Calculations on the gas-phase reaction [GaH2(NEt2)]2 → 2 GaH2(NEt2) with a collision-limit estimate on CCSD(T)//PBE0-D3(BJ) (remark: not checked against measurements) yield a maximum possible log10 k∞ at 200 °C, k∞ in s⁻¹ of -1.0, a maximum possible log10 k∞ at 300 °C, k∞ in s⁻¹ of 2.7 and a maximum possible log10 k∞ at 400 °C, k∞ in s⁻¹ of 5.4. With r2SCAN+rVV10, we obtain for the reaction SiHCl(g) → SiHCl* (addition to dangling bonds; the Si atom bridges the two sites) at two bonded surface atoms (bare Ge and bare Ge) on otherwise H-passivated Si(110) surface (1.25 nm² cell) (remark: not checked against measurements) an energy of reaction, from isolated reactants to product of -2.59 eV. Calculations on the transition-state structure for O diffusing into the Ir(111) slab (1.7 O atoms/nm², between its most stable site up to 2.15 Å deep and that 2.15 to 4.3 Å deep) with rev-vdW-DF2 (remark: magnetic, but relaxed without spin; the saddle leads to a state with a displaced host atom) yield a maximum host-atom displacement of 1.41 Å and an elastic energy of the host crystal of 4.91 eV. Calculations on a Zn atom (bonded to 4 O at 1.88 to 2.13 Å; 2.2 Å from the defect's centre; 4.3 Å into the amorphous InGa3Zn2O8 from the interface) at an O vacancy (charge +2; 2.5 Å into the amorphous InGa3Zn2O8 from the interface) in a stack of amorphous InGa3Zn2O8 capped with amorphous HfO2 with HSE06 ΔSCF (remark: atoms' shifts narrowly missed their lab check; one small model of the interface; includes a wider rearrangement of the stack) yield a defect-induced shift in the Zn 2p binding energy of the same atom of 1.06 eV. With r2SCAN-D4//ωB97X-D3(BJ), we obtain for the reaction SiCl(NH2)3(g) + e⁻ → Si(NH2)3⁺(g) + Cl⁻(g) + e⁻ (remark: not checked against measurements) a 0 K thermochemical limit for the reaction of 6.88 eV. With B2GP-PLYP-D3(BJ)//ωB97X-D3(BJ), we obtain for gaseous AlMe2Cl (name: chlorodimethylaluminium (DMAC)) a vertical ionization energy of 10.14 eV and an adiabatic ionisation energy of 9.45 eV. Calculations on the reaction O(surface) + H2S(g) → S(surface) + H2O(g) on initially bare bixbyite In2O3(111), after replacing 0.6 O per nm² by S (1.78 nm² cell) with HSE06//r2SCAN+rVV10 (remark: not checked against measurements) yield a ΔEr averaged over coverage from 0 to this value of -1.48 eV. With r2SCAN + T-matrix and Boltzmann transport, we obtain for Fe on Al's site in wurtzite AlN [P63mc] (charge +1, 4 unpaired electrons, no free-carrier scattering, averaged over directions) (remark: this method missed its lab check on dopants that give free carriers; the defect's scattering is probably a little low; leaves out scattering by the defect's spin or reorientation; sensitive to a small gap between the defect's levels) a defect density required to reduce the lattice thermal conductivity by 10% at 300 K of 5e+18 cm^-3 and a defect density required to reduce the lattice thermal conductivity by 50% at 300 K of 7.3e+19 cm^-3. With PBEsol, we obtain for ZrO2 (polar orthorhombic Pca2₁) doped with Gd on 12.5% of the cation sublattice and charge-balanced by vacancies on 3.12% of O sites ((111) film at 0% biaxial strain, one quasi-random Zr28Gd4O62 cell, single domain, axis 1 the long one and 3 along the polarization as counted from fluorite) (remark: not checked against measurements; a more distorted form of the stress-free polar phase is lower; functionals disagree widely) a piezoelectric tensor element e33 of -0.91 C/m². With one-shot HSE06 on r2SCAN+rVV10 orbitals and geometries, we obtain for a freestanding HfO2 membrane with (111) faces and 5 cation layers, derived from the polar oIII polymorph (Pca2_1) (polar axis c, with 1 NH3 taken up on each face per 45 Å² cell) (remark: not checked against measurements; sensitive to the arrangement of H; the k-mesh can miss a band edge) a depth of the bulk conduction band minimum below the vacuum level of the positive polar face of -0.39 eV and an electron affinity χ of the negatively poled surface, referenced to the bulk conduction band minimum of 1.58 eV. With PBEsol on HSE06 geometries, we obtain for Mg at a substitutional site in diamond cubic silicon [Fd-3m] (charge -1, spin 1/2, about C3v symmetry) a combined contribution of all magnesium atoms to the net spin magnetisation of 0.09 electrons and a combined contribution of all silicon atoms to the net spin magnetisation of 0.92 electrons. With r2SCAN-D4//ωB97X-D3(BJ), we obtain for gaseous Ta(SH)4 (name: tetrakis(sulfanyl)tantalum) (remark: not checked against measurements) a vertical ionization energy of 7.22 eV, an adiabatic ionisation energy of 6.76 eV and a vertical electron affinity (VEA) of 1.17 eV.